Simulation summary

wz-CoO(0001) with 5.7 bridging OH nm⁻², as a model of the native oxide on cobalt, reaction [C5H7O2]* + Ru(tmm)(CO)3 → [C5H7O2]Ru(tmm)(CO)2* + CO (Ru(tmm)(CO)3 = tricarbonyl(trimethylenemethane)ruthenium) at a full inhibitor layer of acetylacetone (enol) (bound by Hacac + OH* → C5H7O2* + H2O; 2.8 per nm²), 1.40 nm² surface unit cell, gas-phase pressure of 10 Pa by transition-state theory on HSE06-D3(BJ)//r2SCAN+rVV10 (remark: not checked against measurements; from a constrained structure, not a true saddle; other bonds change too; the final products' energy is unknown; with estimated vibrations) -> log10 of the net turnover frequency in s⁻¹ at 150 °C, neglecting competing reactions -52.6, log10 of the net turnover frequency in s⁻¹ at 250 °C, neglecting competing reactions -42.7, log10 of the net turnover frequency in s⁻¹ at 350 °C, neglecting competing reactions -35.9
clean TiN(100) surface, surface Ti atom (bonded to 5 N, and to Br of the adsorbate; level with the adsorbate-free surface's top heavy atom) beside reacted HBr (split into Br (on Ti) and H (on Ti)), 0.86 nm⁻² coverage by RPBE ΔSCF on r2SCAN+rVV10 geometries (remark: its lab check passed, but had no case like this; its calibration, in a metal, may not carry over; other products may be lower) -> titanium 2p3/2 electron binding energy below the Fermi level after calibration against a single experimental peak 455.14 eV
2H-MoS2 (space group P63/mmc), N on S's site next to interstitial H, 2H polytype, at the measured lattice, charge 0, C3v symmetry, local vibrational mode: the highest of 5, mainly a stretch of N-H by HSE -> ω<sub>harm</sub> 3512 cm^-1
silver (space group No. 225), shear displacement of 1/2[1-10] across the (111) slip plane by r²SCAN (remark: not checked against measurements) -> unstable stacking fault energy γ<sub>usf</sub> with in-plane relaxation also allowed 103 mJ/m², normalised shear displacement at the peak of the γ-line, relaxed laterally and along the normal 0.26